GGA-PBEsol run on Hf₂O₆Zr (P-3m1), at a pressure of 5 GPa finished: volumetric change = -1.825 %